crystal	space group	functional	remark	maximum zone-center phonon frequency (no LO-TO splitting) [cm^-1]
Cs2Na2STe	P4mm, tetragonal	PBEsol	without LO-TO splitting	195
ZrPtSi2	R-3m, rhombohedral	r²SCAN	without LO-TO splitting	342
TiVSi	P4/nmm, tetragonal	LDA	without LO-TO splitting	419
ZrTi2Pt3Si3	P3m1, trigonal	r²SCAN	without LO-TO splitting	335